CaMg₅As₄ [P3̄m1] by DFT (PBEsol) (remark: without LO-TO splitting) → highest optical phonon frequency at Γ 282 cm^-1
YNbO4 [P2/c], -1.2% uniaxial strain along [100] by HISS → softest optical mode frequency at q = 0 (negative if unstable) 140.7 cm^-1
La₂Mn₂O₃Te₂ [I4/mmm], (100) plane strained biaxially by -2.4% by MACE-MPA-0 (machine-learned potential) → elastic strain energy 9.147 meV/atom, mean in-plane normal stress in the tension-positive convention -3.063 GPa
Ba₂MgAl₇ [P4̄m2] by DFT (r2SCAN) → ρph(300 K) in the ab plane 16.92 μΩ·cm, phonon-limited electrical resistivity ρc at 300 K 126.3 μΩ·cm, electron-phonon coupling strength λ 0.227, electron mean free path (EMFP) at 300 K 14.05 nm
Sc₅GaN₆ [P2/m] by PET-OMAD-S (machine-learned potential) → formation energy from the elements -1.8 eV per atom
In₄Al₃N₇ [R3m] by DFT (PBEsol) → electron effective mass 0.09 m0
Zr₃Hf₂NbN₆ [P3m1] by vdW-DF3-opt1 (remark: doubtful: it includes the strain energy of another functional's geometry) → formation energy from the elements -1.9 eV per atom
Sn₆Si₃Ge [R3m] by DFT-LDA → computed E_gap 0.0 eV
CrPb₂ [P6₄22] by hybrid DFT (HSE06) → magnetization M 1.5 Bohr magnetons per atom
Sn₂Hg₂STe₂Se [Pm] by vdW-DF2 (remark: doubtful: it relaxed to a cell whose proportions differ from the given one's by over 8%) → formation energy from the elements -0.1 eV per atom
La₄Ga₄O₄Se₃S₅ [Pm] by hybrid DFT (HSE06) → bulk modulus B0 79 GPa
PdAuPtSn₂ [P3m1] by r2SCAN+rVV10 → DOS within ~0.2 eV of EF 0.332 states/eV per atom
Zn₄Se₂STe [I4̄2m] by HISS+SOC → computed E_gap 2.7 eV
Y₄Se₃SCl₄ [Fmm2] by rVV10 → softest optical mode frequency at q = 0 (negative if unstable) 58.71 cm^-1
MgMoF₆ [R3̄] by DFT (PBEsol) → formation energy from the elements -2.8 eV per atom
Y3Ag4InO8 [R-3m] by M05 → computed E_gap 4.3 eV
AcLaTl₂Se₄ [P2/m] by LAK → mh* (harmonic average over directions) 0.383 m0
InGa₆P₅As₂ [R3m] by DFT (PBEsol) → formation energy from the elements -0.3 eV per atom
NiAs-type magnesium telluride [P6₃/mmc], (0001) plane strained biaxially by +1% by evGW0@r2SCAN → computed E_gap 1.9 eV; vs experimental value: unstrained MgTe (phase not stated): band gap 3.49 eV
IrTeI [P3m1] by HSE06+D3(BJ) (remark: doubtful: it relaxed to a cell whose proportions differ from the given one's by over 8%) → computed E_gap 0.6 eV
AcBr₂I [Cmcm] by DFT (r2SCAN) → volume 35 A^3/atom
Hf2Zr4Ga3N3 [P1] by DFT (PBEsol) → bulk modulus B0 158 GPa
VPbO2 [R-3m], +2% uniaxial strain along [11-20], other dimensions held by PBEsol+DMFT → long-time d-shell moment in the paramagnet (maximum over sites) 1.945 μB, largest unscreened (instantaneous) d-shell local moment 2.154 μB
Cd3HgZn2Te6 [Cm], +3% biaxial strain in the (100) plane, other dimensions held by DFT (r2SCAN) → elastic strain energy 15.83 meV/atom, mean in-plane normal stress in the tension-positive convention 2.404 GPa